Simulation summary

Calculations on a ZnLi$_2$SiS$_4$(100) slab in #82 (film thickness 13.8 Å) with r²SCAN yield an ionisation energy of 6.54 eV.

With HSEsol, we obtain for the (110) surface plane of zirconium titanium oxide ZrTiO$_4$ in #109 (film thickness 4.7 Å) an ionisation energy of 8.84 eV.